We ran r²SCAN on monoclinic MoW<sub>4</sub> (space group C2/m, #12) and found that its mean distance from the W site to its 14 nearest neighbours is 2.923 Å.